Computed values

PBEsol+DMFT run on CuCrSe₂ (copper chromium diselenide) in R3m, at p = 15 GPa finished: calculated bandgap = 0.0 eV
r2SCAN+D3(BJ) run on NbTaCS₂ in C2/m finished: frequency of the lowest Γ-point optical mode (negative values denote imaginary frequencies) = 104.8 cm⁻¹
r2SCAN+rVV10 run on Al₂In₃P₄As in Imm2 (remark: doubtful: it includes the strain energy of another functional's geometry) finished: heat of formation = -0.5 eV atom⁻¹
GAM run on In3Ga2P3As2 in Imm2, +2% biaxial strain in the (001) plane finished: total energy per atom referenced to zero strain = 5.636 meV per atom, average in-plane normal stress (+ tensile, − compressive) = 1.775 GPa
OFR2 run on NbTaTi₂C₄ in P2/m finished: density of electronic states g(E) within roughly 0.2 eV on either side of the Fermi level = 0.307 states/eV per atom
PBEsol run on GaLiCs₂Cl₆ in P-3m1 (remark: without LO-TO splitting) finished: highest Γ-point phonon frequency = 359 cm⁻¹
PBEsol run on RbCsMgBr4 in I4mm finished: static dielectric constant = 9
MACE-MPA-0 (machine-learned potential) run on Ti4PAsBiSb in P2/m, +3% biaxial strain in the (001) plane, other dimensions held finished: frequency of the lowest Γ-point optical mode (negative values denote imaginary frequencies) = 58.80 cm⁻¹
r²SCAN run on KSnAlF6 in P1 (remark: doubtful: this method may have relaxed the cell to another structure than the given one; without LO-TO splitting) finished: highest Γ-point phonon frequency = 639 cm⁻¹
MS-PBEl run on Ru₂La₂GeSi in P4mm, at p = 4 GPa finished: density of electronic states g(E) within roughly 0.2 eV on either side of the Fermi level = 0.742 states/eV per atom
PBEsol run on AlGaZn₂La in Imm2 finished: average volume per atom = 19 A^3/atom
TM run on VB₃ in R-3m finished: heat of formation = -0.4 eV atom⁻¹
r²SCAN run on Ti2N2O in I4/mmm finished: heat of formation = -2.2 eV atom⁻¹
MS-PBEl run on In₃BSb₄ in I-42m finished: average volume per atom = 30 A^3/atom
HSE06 run on Cd₂CaCs₂Se₄ in C2/m, -1% (010) biaxial strain finished: calculated smallest valence-to-conduction band gap at the same k-point = 2.471 eV
PBEsol run on CaSrS₂O₈ in R-3 finished: frequency of the lowest Γ-point optical mode (negative values denote imaginary frequencies) = 56.78 cm⁻¹, mean electronic dielectric constant ε∞ = 2.800, orientationally averaged refractive index in the long-wavelength limit = 1.673, refractive index difference ne − no = -0.021